Computed values

formula & symmetry & theory & absorption cross section per unit volume of a small sphere in water from 400 to 700 nm [μm²/μm³] & absorption cross section per unit volume of a small sphere in water from 700 to 1350 nm [μm²/μm³] \\
\hline
Pd8AuGe2 & Immm & r²SCAN & 19 & 4.3 \\
Au1 S2 Se1 Sn4 & No. 10 & r²SCAN & 13 & 4.5 \\
BaPd2Ge & R-3m & r²SCAN & 32 & 5.5 \\
Pd1 Pt4 Sc5 & No. 123 & r²SCAN & 33 & 5.3 \\
Ta3Nb3Sb2 & Pmm2 & r²SCAN & 9.8 & 3.8 \\
Ge1 Ni6 V1 & No. 123 & r²SCAN & 11 & 2.4 \\
Cu4 Ge2 Mn3 & No. 189 & r²SCAN & 18 & 4.6 \\
Ag1 Au2 Cu1 & No. 123 & r²SCAN & 31 & 1.0 \\
Al12 Au7 La2 & No. 147 & r²SCAN & 14 & 4.7 \\
Ti2Ni2Cu3 & C2/m & r²SCAN & 8.7 & 4.4 \\
Mn2 Pt1 Ti3 & No. 123 & r²SCAN & 8.4 & 3.2 \\
Au8 Ga1 Sc2 & No. 71 & r²SCAN & 19 & 4.1 \\
Al2 Pd1 Pt4 Y1 & No. 139 & r²SCAN & 12 & 4.5 \\
Ca2 Cu1 Pt4 Sb3 & No. 115 & r²SCAN & 21 & 8.2 \\
Cu4 Zn5 Zr1 & No. 123 & r²SCAN & 24 & 2.0 \\
Cd3 Li1 & No. 194 & r²SCAN & 8.5 & 2.6 \\